Calculated properties

With DD-PBE0 on HSE06 geometries, we obtain for interstitial H complexed with a Ca dopant on a Zr site in monoclinic ZrO2 (P2_1/c, #14) (charge 0, spin 1/2, about C1 symmetry, nucleus: Zr with 7 O at 2.07 to 2.23 Å, 3.56 Å from the atom with the most spin, mean of 2 alike) (remark: this charge is never the stable one; the isotropic part lacks core polarization) a b(⁹¹Zr) (axial hf coupling, A∥ = a + 2b) of -0.56 MHz.
Calculations on Al on Hf's site next to N on O's site in HfZrO4 (Pc) (polar orthorhombic phase, Hf and Zr in alternate (001) planes, charge +3, spin 1/2, on the O site with 2 Hf and 1 Zr at a mean 2.11 Å, about C1 symmetry, nucleus: Zr with 7 O at 2.05 to 2.32 Å, 3.11 Å from the atom with the most spin) with r2SCAN on HSE06 geometries (remark: the isotropic part lacks core polarization; in a test radical the isotropic part was over 25% off the all-electron value) yield a b(⁹¹Zr) (axial hf coupling, A∥ = a + 2b) of -3.30 MHz.
With DD-PBE0 on HSE06 geometries, we obtain for a N dopant on an O site in ZrSiO4 (I4_1/amd, #141) (charge +2, spin 1/2, about C1 symmetry, nucleus: Zr with 8 O at 2.04 to 2.53 Å, 3.43 Å from the atom with the most spin) (remark: a lower, rearranged state exists; the isotropic part lacks core polarization) a b(⁹¹Zr) (axial hf coupling, A∥ = a + 2b) of -1.13 MHz.